formula  space group  case  theory  calculated band-gap energy [eV]
ordered CuIn0.5Ga0.5O2  P-3m1, no. 164  under biaxial strain of -2.4% in the (0001) plane  PBEsol  0.47
Lu4AlNbO10  Cc, no. 9  -  HSE03  4.82
ordered Sn0.5Si0.5O2  I41md, no. 109  -0.5% axial strain in the [001] direction  mBJ  3.89
Ba2AgAuSb2  P-6m2, no. 187  -  PBE  0.00